We ran r2SCAN on hexagonal MgTiInC in P-6m2, #187 (on the lattice of MgZrInC) and found that its density of states within about 0.2 eV of the Fermi level is 0.338 states/eV per atom.
When Pb5C4Ge in R3m is calculated with LDA, the density of states within about 0.2 eV of the Fermi level is 0.180 states/eV per atom.
When TaRh3 in Pm-3m (on the lattice of TaCo3) is calculated with PBEsol, the density of states within about 0.2 eV of the Fermi level is 0.396 states/eV per atom and the mean Fermi velocity is 6.772 10⁵ m/s.
We ran PBEsol on rhombohedral ordered Ge0.125Si0.875 in R3, #146 and found that its density of states within about 0.2 eV of the Fermi level is 0.120 states/eV per atom.
When Ag2SeS in R-3m is calculated with PBEsol, the density of states within about 0.2 eV of the Fermi level is 0.494 states/eV per atom and the mean Fermi velocity is 7.214 10⁵ m/s.
We ran rev-vdW-DF2 on monoclinic CoNiGeSi in P21, #4 (+2% biaxial strain in the (001) plane) and found that its density of states within about 0.2 eV of the Fermi level is 0.513 states/eV per atom.
We ran LDA on rhombohedral HfWCSi in R3m, #160 and found that its density of states within about 0.2 eV of the Fermi level is 0.401 states/eV per atom and its mean Fermi velocity is 3.874 10⁵ m/s.
When Pb2Al in I4/mmm is calculated with PBE, the density of states within about 0.2 eV of the Fermi level is 0.595 states/eV per atom.
We ran PBEsol on rhombohedral Pd2Co3 in R-3m, #166 (+1.6% biaxial strain in the (001) plane, other dimensions held) and found that its density of states within about 0.2 eV of the Fermi level is 1.032 states/eV per atom, its spin polarisation near the Fermi level is -70.15 %, its largest spin moment on one atom is 1.916 μB and its mean in-plane stress, positive in tension is 7.548 GPa.
We ran PBEsol on cubic CoTiF6 in Fm-3m, #225 (-4.5% biaxial strain in the (001) plane, other dimensions held) (remark: not the ground state) and found that its density of states within about 0.2 eV of the Fermi level is 0.700 states/eV per atom, its spin polarisation near the Fermi level is -100 %, its largest spin moment on one atom is 2.511 μB, its energy relative to the unstrained cell is 55.95 meV/atom and its mean in-plane stress, positive in tension is -16.26 GPa.
We ran PBEsol on trigonal Ru2Rh3Co3 in P3m1, #156 (+2% biaxial strain in the (0001) plane) and found that its density of states within about 0.2 eV of the Fermi level is 1.274 states/eV per atom, its spin polarisation near the Fermi level is -23.22 %, its largest spin moment on one atom is 1.846 μB and its mean in-plane stress, positive in tension is 10.22 GPa.
We ran PBEsol on tetragonal Mn6ZnGeC2 in P4/mmm, #123 and found that its density of states within about 0.2 eV of the Fermi level is 0.778 states/eV per atom, its spin polarisation near the Fermi level is -42.61 %, its shear modulus (Hill average) is 104.3 GPa, its Young's modulus (Hill average) is 267.4 GPa, its elastic constant C11 is 456.7 GPa and its elastic constant C12 is 127.8 GPa.
We ran LAK on L12 Pt3In and found that its density of states within about 0.2 eV of the Fermi level is 0.693 states/eV per atom and its mean Fermi velocity is 4.326 10⁵ m/s.
When RhCo2 in C2/m (-3% uniaxial strain along [010]) is calculated with LDA, the density of states within about 0.2 eV of the Fermi level is 1.657 states/eV per atom, the spin polarisation near the Fermi level is -5.04 % and the largest spin moment on one atom is 1.504 μB.
We ran SCAN on NiTi austenite and found that its density of states within about 0.2 eV of the Fermi level is 1.168 states/eV per atom and its mean Fermi velocity is 3.736 10⁵ m/s.
When tetragonal LiFeP in P4/nmm, #129 (+3% uniaxial strain along [001], other dimensions held) is calculated with LDA (VWN), the density of states within about 0.2 eV of the Fermi level is 0.508 states/eV per atom.